Formula, Symmetry, System, Theory, Remark, Result
Fe at the Σ19 (116)[11̄0] symmetric tilt grain boundary in bcc Mo, -, areal solute density 1/0.61 nm⁻², r2SCAN meta-GGA, not checked against measurements, "free surface segregation energy E_seg (bulk Mo substitutional reference, most stable site on either fracture surface, exothermic negative) -0.97 eV"
indium gallium zinc oxide (ZnInGaO₄), #160, "fluorine interstitial (Fᵢ), ordered approximant, net defect charge -1 e", HSE06 (partly with r²SCAN force constants) + T-matrix, "not checked against measurements; the defect's scattering is probably a little low; a charged defect's resonance can depend on the cell's size; the real, disordered material conducts heat much less well", "lowest resonant phonon-scattering frequency, sharp or broad, from the scattering phase shifts 4.0 THz"
"amorphous multicomponent oxide with In, Ga and Zn cations in a mole ratio of 1:1:4", -, "O atom (bonded to 1 In and 3 Zn; to 1 In and 2 Zn without the defect; 2.78 Å from the defect) at interstitial H (charge -1; as a hydroxyl; nearest metals Ga at 2.5 Å, Zn at 2.6 Å, Zn at 2.6 Å, Zn at 2.9 Å and Ga at 2.9 Å)", r2SCAN meta-GGA, "not checked against measurements; a learned potential made the glass; it may ionize in a larger cell; metals trap two of the electrons, and in HSE06 such forms are almost never as stable as charge +1; without the cell's charged background, about 0.2 eV higher per unit of positive charge; with the core hole its sign may differ", O 1s BE shift (initial state only) vs. mean O BE of the defect-free film -0.19 eV; initial-state O 1s core-level binding energy shift relative to the same atom in the defect-free structure -0.14 eV
monoclinic ZrO2, P21/c, "Nb on Zr's site next to Si on Zr's site, charge -1, spin 1, about C1 symmetry, nucleus: Si with 4 O at 1.65 to 1.69 Å, part of the defect, 3.6 Å from the atom with the most spin", PBEsol on HSE06 geometries, the isotropic part lacks core polarization, ²⁹Si Fermi contact term -13.5 MHz; anisotropic ²⁹Si hyperfine constant b (A∥ = a + 2b) -0.54 MHz